First-principles data

monoclinic Au7Ga3Sn (No. 12) was studied in r2SCAN, where its perceptual lightness L* equals 86, its color coordinate a* equals 0.00, its CIELAB yellow-blue coordinate b* equals 0.00 and its C* value in CIELAB color space equals 0.00.
Within r²SCAN+rVV10, orthorhombic La2AuAs (No. 63) is found to have a perceptual lightness L* of 65, a color coordinate a* of -4, a CIELAB yellow-blue coordinate b* of -1 and a C* value in CIELAB color space of 5.